DFT results

* the reaction CH3OH* + O* → CH3O* + OH* on Ru(10-11): r2SCAN+rVV10//rev-vdW-DF2 (remark: the same calculation in rev-vdW-DF2 missed its lab check) activation barrier from the separately adsorbed reactants 0.25 eV
* surface reaction MoO₂(CH₃)Br* + H* ⟶ MoO₂Br* + CH₄* on the Mo(321) slab: optB88-vdW//rev-vdW-DF2 (remark: the same calculation in rev-vdW-DF2 missed its lab check; only an estimate, as no saddle converged) activation barrier from the separately adsorbed reactants 1.44 eV
* the reaction hfac* + HCOOH* → Hhfac* + HCOO* on Rh(111), Hhfac: hexafluoroacetylacetone (enol), hfac: hexafluoroacetylacetonate: r2SCAN+rVV10//rev-vdW-DF2 (remark: the same calculation in rev-vdW-DF2 missed its lab check; a lower minimum lies just before the saddle; the slab's lower magnetic state isn't used; the top lies below the separated reactants or products) activation barrier from the separately adsorbed reactants -0.08 eV
* surface reaction NH₂* + O* ⟶ NH* + OH* on the Ir(211) slab: rev-vdW-DF2 (remark: this method missed its lab check; the barrier may be too low, as DFT didn't follow the whole path; a much lower path may exist) activation barrier from the separately adsorbed reactants 1.80 eV
* surface reaction CH₂* + O* ⟶ CH* + OH* on the Cu(111) slab: rev-vdW-DF2 (remark: this method missed its lab check) activation barrier from the separately adsorbed reactants 1.00 eV